DFT results

compound	case	method	remark	distance from the attacked La to the leaving O [Å]	distance from the attacked La to the molecule's F [Å]	distance from the molecule's F to the transferred H [Å]	distance from the leaving O to the transferred H [Å]
LaAlO₃ with an amorphous structure	reaction La-O + HF → La-F + H-O of one molecule with one La-O bond, at one 2.22 Å bond picked for a low product, with the attacked La bonded to 6 O, and the leaving O to 3 La at angles of 118° and 127° to the bond, in the product	r²SCAN+rVV10	a learned potential made the glass; other bonds change too; the molecule falls apart with no barrier; the attacked bond doesn't fully break	2.43	2.36	2.90	1.00